Computed values

ωB97X-D3(BJ) run on gaseous Ni(vtms)(CO)3, name: tricarbonyl(vinyltrimethylsilane)nickel finished: Hirshfeld charge of the nickel atom = -0.04 e, Hirshfeld charge on the vinyltrimethylsilane ligand = 0.03 e, Hirshfeld partial charge on each coordinated CO = 0.01 e